DFT results

DFT-r2SCAN gives rhombohedral YHf$_2$Fe$_9$ in R$\bar{3}$m a magnetisation μ$_{0M}$ of 1.23 T and a degree of spin polarisation at the Fermi energy of -30 %.